DFT results

Within AM05, the (110) face of hafnium tantalum silicide (HfTa₃Si₂) [Fmm2] (8.8 Å film) (remark: doubtful: it includes the strain energy of another functional's geometry) is found to have a surface energy of 2.7 J m-2.
The (110) face of Ti-Ta-Mo compound Ti₂TaMo₃ [P4mm] (4.4 Å film) was studied in BEEF-vdW (remark: doubtful: it includes the strain energy of another functional's geometry), where its surface energy equals 2.4 J m-2.
Within PET-OMAD-S (machine-learned potential), the (11-20) surface of Sc2In3N5 [R3m] (3.5 Å film) is found to have a surface energy of 1.3 J m-2.
the (110) ordered InP₀.₂₅As₀.₇₅ surface [Pmn2₁] (8.3 Å film) was studied in HSE, where its surface energy equals 0.8 J m-2.
The (110) face of Ru-Rh-Pd compound RuRh₂Pd [P4/mmm] (3.8 Å film) was studied in HSE (remark: doubtful: it includes the strain energy of another functional's geometry), where its surface energy equals 2.5 J m-2.
Within GGA-PBEsol, the (001) surface of Ca3MgIn [Cmcm] (8.2 Å film) is found to have a surface energy of 0.7 J m-2.
Within r²SCAN, the (010) face of Ta-Mo compound Ta₃Mo [Immm] (9.2 Å film) is found to have a surface energy of 2.7 J m-2.
Within GGA-PBEsol, the (110) ordered Sr₀.₅Ca₀.₅O surface [P4/mmm] (12.4 Å film) is found to have a surface energy of 0.6 J m-2.
the (010) Cs₂Cd₂SPo₂ surface [C2/m] (7.1 Å film) was studied in HISS (remark: doubtful: it includes the strain energy of another functional's geometry), where its surface energy equals 0.3 J m-2.
Within MS0, the (101̄0) Pb₆Se₅Te surface [P3̄m1] (3.8 Å film) (remark: doubtful: it includes the strain energy of another functional's geometry) is found to have a surface energy of 0.4 J m-2.
the (112̄0) YTlSSe surface [P6₃mc] (4.0 Å film) was studied in HSE, where its surface energy equals 0.4 J m-2.
Within r²SCAN+D3(BJ)-ATM, the (110) face of Sc-Zr compound Sc₄Zr₅ [I4/mmm] (6.7 Å film) is found to have a surface energy of 1.4 J m-2.